1. the aqueous cleavage of the Si-N bond of Si(NHSiH3)2F-NHSiH3 (a cluster model of silicon nitride) by NH3, 3 further explicit waters, etchant at 1 mol/L, associative path: ωB97M-V/C-PCM//B3LYP-D4 (remark: this method missed its lab check; ωB97M-V's Si-N barriers are far below those from measured etch rates) effective activation Gibbs energy at 25 °C (maximum rise above the lowest preceding minimum, reactants included) 79.2 kJ mol⁻¹, decadic logarithm of the Eyring–Polanyi rate per bond in s⁻¹ at 25 °C with etchant at 1 mol dm⁻³ -1.1
2. the transition state of the gas-phase reaction HfCpCl3 + HOSiH2OSiH2OH → Hf(OSiH2OSiH2OH)Cl3 + CpH, singlet path, step 1 of 2; path: direct proton transfer from the second OH; second reactant: a molecular model of a pair of neighbouring silanols; surface modeled: silica: ωB97X-D3(BJ) distance between the Hf and C atoms whose bond is broken in the reaction 2.64 Å, Hf-C MBO (bond broken on reaction) 0.58, H-O distance (shorter bond that the reaction breaks) 0.98 Å, H-O Mayer bond order (shorter bond that the reaction breaks) 0.86, H-O distance (longer bond that the reaction breaks) 1.23 Å, H-O Mayer bond order (longer bond that the reaction breaks) 0.35
3. aqueous oxidation of the Si-H bond of Si(OSiH3)(SiH3)(OH)-H (a cluster model of silicon with oxygen) by peracetic acid, microsolvated by 3 additional H2O, c(etchant) = 1 mol/L, oxidation in multiple steps: LC-ωPBE-D3(BJ)/SMD//B3LYP-D4 (remark: this method missed its lab check; the change with temperature is unreliable) decadic logarithm of the Eyring–Polanyi rate per bond in s⁻¹ at 80 °C with etchant at 1 mol dm⁻³ -5.2
4. gaseous bis(cyclopentadienyl)dimethyltitanium (TiCp2Me2), Ti atom (bonded to 12 C), molecule in vacuo: RPBE ΔSCF on r²SCAN+rVV10 geometries (remark: less sure for a transition metal in a compound) Ti 2p3/2 core-level shift with respect to Ti bound to 4 Cl atoms in gaseous TiCl4 -3.65 eV
5. Ni5Al3 (Cmmm), Al-site vacancy, cell chosen so that a < b: r2SCAN (remark: not checked against measurements) migration volume along b 2.8 Å^3, attempt frequency for hops along the b axis (Vineyard theory) 25 THz, modulus of the imaginary phonon frequency at the saddle-point configuration, jump along [010] 3.4 THz
6. amorphous HfO2 with 6.7×10¹⁴ OH/cm², H2O adsorbed on a full inhibitor layer of butylphosphonic acid (bound by BuPO3H2 + OH* → PC4H10O3* + H2O; 3.3 per nm²), slab cell with a surface area of 1.19 nm²: transition-state theory on HSE06-D3(BJ)//r²SCAN+rVV10 (remark: r2SCAN+rVV10 missed its lab check on layers' densities and losses; includes a rearrangement of the surface; one patch of a glass that a learned potential made) k_B T² d ln k_des/dT for molecular desorption at 250 °C 0.69 eV, lg(k_des/s⁻¹), molecular desorption, T = 150 °C 8.9, lg(k_des/s⁻¹), molecular desorption, T = 250 °C 10.5, lg(k_des/s⁻¹), molecular desorption, T = 350 °C 11.5, lg(k_des/s⁻¹), molecular desorption, T = 450 °C 12.3
7. reaction TiI4* + Si* → TiI3* + SiI* on Si-terminated TiSi(210) (axes b < c < a): r²SCAN+rVV10//rev-vdW-DF2 (remark: the same calculation in rev-vdW-DF2 missed its lab check) activation barrier from reactants adsorbed at infinite separation 0.29 eV
8. oxygen-deficient Al-doped rutile TiO2 (2 Ti-site Al and 1 O vacancy in 8 f.u.), lowest-energy config. found, (110) film, ε_biaxial = -1%, SG Cm: r²SCAN+rVV10 (remark: not checked against measurements) proportion of the valence band edge derived from oxygen states 0.98, Ti character of the CBM 0.89, O character of the CBM 0.09
9. Mo3Si thermal ALD with alternating MoBr4 and SiH4 pulses, MoBr4 first, on Si-terminated Mo3Si(110), doses: 10 Pa for 2 s then 100 Pa for 10 s, with 5 s purges: a mean-field microkinetic model on rev-vdW-DF2 (worse than guessing on published processes) (remark: this model missed its lab check; growth from the precursor alone may be false; some by-products' volatility is assumed; self-limited growth, off the film's composition; the amount may depend on the film's assumed reach) net Mo loading per cycle at T = 300 °C 21 atoms/nm², net Si loading per cycle at T = 300 °C 42 atoms/nm², net Mo loading per cycle at T = 400 °C 22 atoms/nm², net Si loading per cycle at T = 400 °C 45 atoms/nm²
10. W (110), bare, reaction MoOF4 → MoF4* + O* at a full inhibitor layer of acetic acid (bound by AcOH → C2H3O2* + ½ H2; 7.4 per nm²), 10 Pa gas pressure, 1.48 nm² cell: transition-state theory on rev-vdW-DF2//r²SCAN+rVV10 (remark: not checked against measurements; each molecule is taken to wait as the bound ion; from a constrained structure, not a true saddle; the adsorbed precursor is ionized, so this holds only at about one per cell; the inhibitors move aside, over an unknown barrier; with estimated vibrations) Arrhenius activation energy of the reaction from the adsorbed state at 400 °C 2.83 eV, common logarithm of the forward reaction rate coefficient (per second, from the adsorbed state) at 400 °C -10.5, base-10 logarithm of the per-site forward rate in s⁻¹ at 400 °C, assuming no reverse reaction -14.2
11. sinoite (disilicon dinitride oxide), N-site vacancy neighboring a Si-site vacancy, charge +1, spin 1, about C1 symmetry, nucleus: N with 1 N at 1.40 Å and 2 Si at 1.82 to 1.95 Å, 5.05 Å from the atom with the most spin: HSE06 (remark: the sign means little, as η is near 1) e²Qq/h (¹⁴N) 4.05 MHz, EFG asymmetry parameter η 0.94
12. low-density a-InGaZnO4 (ρ = 4.75 g/cm³), Zn atom (bonded to 4 O; 3.48 Å from the defect) at an O vacancy holding one H (charge -1; as H on metal; the missing O was bonded to 1 In, 1 Ga and 1 Zn; nearest metals Zn at 1.6 Å, Ga at 2.0 Å, In at 2.5 Å, Ga at 3.2 Å and Zn at 3.7 Å): LAK on r²SCAN geometries (remark: such values missed their lab check; a learned potential made the glass; metals trap two of the electrons, and in HSE06 such forms are almost never as stable as charge +1) ⁶⁷Zn quadrupole coupling constant (C_Q) 32.8 MHz